Within PET-OMat-S+D3(BJ) (machine-learned potential), tetradymite-type Bi2Se2Te (under +3.6% shear between [1-100] and [11-20]) is found to have a minimum optical phonon frequency ω_min at the Γ point (imaginary modes negative) of 40.09 cm⁻¹.

Within PET-OMat-S (machine-learned potential), Al2AgAsSe2 (space group I-4m2) is found to have a minimum optical phonon frequency ω_min at the Γ point (imaginary modes negative) of 44.88 cm⁻¹.